{"compound": "V₂Co₄Ni₃", "space_group": "C2/m, No. 12", "method": "r²SCAN", "ρλ product along the least favorable axis [×10⁻¹⁶ Ω m²]": 15.2, "transport spin polarization [%]": -6}
{"compound": "Sr5AuZn2", "space_group": "I4/mcm", "method": "r²SCAN", "ρλ product along the least favorable axis [×10⁻¹⁶ Ω m²]": 42.6}
{"compound": "ScZr₅", "space_group": "Amm2, No. 38", "method": "r²SCAN", "ρλ product along the least favorable axis [×10⁻¹⁶ Ω m²]": 23.4}
{"compound": "HfBe₂", "space_group": "P6/mmm, No. 191", "method": "r²SCAN", "ρλ product along the least favorable axis [×10⁻¹⁶ Ω m²]": 10.5}
{"compound": "Sc₄Pd₃Cu", "space_group": "P4/mmm, No. 123", "method": "r²SCAN", "ρλ product along the least favorable axis [×10⁻¹⁶ Ω m²]": 20.5}
{"compound": "Ti₅SiB₂", "space_group": "I4/mcm, No. 140", "method": "r²SCAN", "ρλ product along the least favorable axis [×10⁻¹⁶ Ω m²]": 22.0, "transport spin polarization [%]": 34}
{"compound": "Sr₂Pt₃AgSb₄", "space_group": "P-4m2, No. 115", "method": "r²SCAN", "ρλ product along the least favorable axis [×10⁻¹⁶ Ω m²]": 35.1}
{"compound": "TaB₂", "space_group": "I4₁/amd, No. 141", "method": "r²SCAN", "ρλ product along the least favorable axis [×10⁻¹⁶ Ω m²]": 6.88}
{"compound": "La₃PtGe₃", "space_group": "C2/m, No. 12", "method": "r²SCAN", "ρλ product along the least favorable axis [×10⁻¹⁶ Ω m²]": 87.8, "transport spin polarization [%]": -1}
{"compound": "TiAu₉", "space_group": "C2/m, No. 12", "method": "r²SCAN", "ρλ product along the least favorable axis [×10⁻¹⁶ Ω m²]": 21.6}
{"compound": "Pd₈AlGe₂", "space_group": "C2/m, No. 12", "method": "r²SCAN", "ρλ product along the least favorable axis [×10⁻¹⁶ Ω m²]": 15.4}
{"compound": "CrSnSe₃", "space_group": "R-3, No. 148", "method": "r²SCAN", "ρλ product along the least favorable axis [×10⁻¹⁶ Ω m²]": 51.6, "transport spin polarization [%]": -6}
{"compound": "LuUCu4Si4", "space_group": "P4/mmm", "method": "r²SCAN", "ρλ product along the least favorable axis [×10⁻¹⁶ Ω m²]": 55.5}
{"compound": "LuCo4B4", "space_group": "P42/nmc", "method": "r²SCAN", "ρλ product along the least favorable axis [×10⁻¹⁶ Ω m²]": 67.5}
{"compound": "LaY₂Ir₇Cu₂", "space_group": "R-3m, No. 166", "method": "r²SCAN", "ρλ product along the least favorable axis [×10⁻¹⁶ Ω m²]": 39.9}
{"compound": "NpB₄", "space_group": "P4/mbm, No. 127", "method": "r²SCAN", "ρλ product along the least favorable axis [×10⁻¹⁶ Ω m²]": 37.2}
{"compound": "Y2RuPtAl4", "space_group": "Amm2", "method": "r²SCAN", "ρλ product along the least favorable axis [×10⁻¹⁶ Ω m²]": 23.2}
{"compound": "ZrTi₂Ru", "space_group": "Immm, No. 71", "method": "r²SCAN", "ρλ product along the least favorable axis [×10⁻¹⁶ Ω m²]": 13.2}
{"compound": "MnPt₅Zn₆", "space_group": "Cmmm, No. 65", "method": "r²SCAN", "ρλ product along the least favorable axis [×10⁻¹⁶ Ω m²]": 25.3}
{"compound": "SrRh₂Ga₂", "space_group": "I4/mmm, No. 139", "method": "r²SCAN", "ρλ product along the least favorable axis [×10⁻¹⁶ Ω m²]": 39.8}
{"compound": "Ba₂Rh₂SnSi", "space_group": "P4mm, No. 99", "method": "r2SCAN+rVV10", "ρλ product along the least favorable axis [×10⁻¹⁶ Ω m²]": 80.9, "transport spin polarization [%]": -17}
{"compound": "Sc₆NbTe₂", "space_group": "P-62m, No. 189", "method": "r²SCAN", "ρλ product along the least favorable axis [×10⁻¹⁶ Ω m²]": 35.5}
{"compound": "CoPdSb₆", "space_group": "C2/m, No. 12", "method": "r2SCAN+rVV10", "ρλ product along the least favorable axis [×10⁻¹⁶ Ω m²]": 34.5, "transport spin polarization [%]": 31}
{"compound": "PbAl₃(BO₃)₄", "space_group": "R32, No. 155", "method": "r²SCAN", "ρλ product along the least favorable axis [×10⁻¹⁶ Ω m²]": 86.7, "transport spin polarization [%]": -35}